DFT results

## TaPt₉Ga₂ (P4/mmm, tetragonal), Cd_Ga, 1-in-8 replacement
DFT (PBEsol) results
energy of substitution: 0.86 eV

## Mg₂Ni₃In₃ (P6₃/mcm, hexagonal), Ge_In, 1-in-12 replacement
r2SCAN meta-GGA results
energy of substitution: -0.09 eV

## Rb₂HgGeSe₄ (I4̄, tetragonal), Ra_Rb (8-fold site), 1-in-8 replacement
DFT (PBEsol) results
energy of substitution: -0.94 eV

## 2H-TaS₂ (P6₃/mmc, hexagonal), La_Ta, 1-in-8 replacement
TM results
remark: doubtful: it includes the strain energy of another functional's geometry
energy of substitution: 1.33 eV

## In₂Al₂P₃Sb (R3m, rhombohedral), Te_Sb, 1-in-4 replacement
r2SCAN meta-GGA results
energy of substitution: 0.06 eV

## Heusler ZrAu2In (Fm-3m), Pt substituting for Au, 1 in 16
PET-OMAD-S (machine-learned potential) results
energy of substitution: -0.72 eV

## BaGaSnH (P3m1), Bi substituting for Sn, 1 in 9
vdW-DF2 results
remark: doubtful: it includes the strain energy of another functional's geometry
energy of substitution: 0.01 eV

## IrPdNi₂Si₂ (P4mm, tetragonal), Ge_Si (next to 1 Ir, 4 Ni and 4 Pd), 1-in-8 replacement
HSE06 hybrid DFT results
remark: doubtful: it includes the strain energy of another functional's geometry
energy of substitution: 0.76 eV